formula, space group, method, remark, vt (polycrystal) [km s⁻¹], ΘD (elastic) [K]
Ga6PNAs3Sb, "Pm, #6", PBEsol, -, 2.819, 339.1
CdBeHg2Te4, "I-42m, #121", PBEsol, -, 1.619, 172.3
Au4Ag4GaSn, "C2, #5", PET-MAD-S 1.6 (machine-learned potential), -, 1.081, 139.4
Mn3CoIr2Si6, "C2/m, #12", MACE-MPA-0 (machine-learned potential), -, 2.763, 411.9
Ti2Pt6Cu3Ag, "Cm, #8", EAM (force field), doubtful: it relaxed to a cell whose proportions differ from the given one's by over 8%, 1.998, 275.9
Sr6AsP2At3, "C2/m, #12", r2SCAN, -, 1.954, 194.4
Nb2CrFeRu2, "C2/m, #12", PET-OMat-S (machine-learned potential), -, 2.603, 357.1
Ta2RuCo2Ni3, "Amm2, #38", SevenNet-l3i5 (machine-learned potential), -, 2.266, 325.3
Zr2Ti2PdAu, "I-4m2, #119", PET-OMat-S (machine-learned potential), -, 1.972, 248.7
Cu4Zn2Ge2S4TeSe3, "P1, #1", PET-OMAD-S (machine-learned potential), -, 2.338, 286.0
Ta4VNi, "Amm2, #38", PET-OMat-S (machine-learned potential), -, 1.818, 241.4
HfZrIr2W2, "Imm2, #44", PBEsol, -, 2.435, 315.2
Ti3RePd10Cu2, "Pmmm, #47", SevenNet-l3i5 (machine-learned potential), -, 2.206, 300.8
Y6Pd4MgGa, "I4/mmm, #139", SevenNet-l3i5 (machine-learned potential), -, 1.623, 192.5
W4RuIr3, Fmm2, PET-OMAD-S (machine-learned potential), -, 2.812, 381.5
NaLiAg4Cl6, "Cmmm, #65", PET-OMat-S+D3(BJ) (machine-learned potential), -, 1.545, 190.0